DFT results

At the r2SCAN+rVV10 level, Al₅Sb₃Te₃ in Pmm2 shows a specific heat at constant volume at 298 K of 0.284 kJ/(kg K).